We ran PBE on t-O2Zr and found that its E_f is -3.40 eV atom⁻¹. Experiment gives O2Zr (phase not stated) a formation enthalpy of -1097 kJ/mol (298 K).
We ran LDA on ordered Hf0.5Zr0.5Mo2N3 (C2/m, no. 12) (using the HfZrTi4N6 cell parameters) and found that its density of electronic states g(E) within roughly 0.4 eV on either side of the Fermi level is 0.510 states/eV per atom.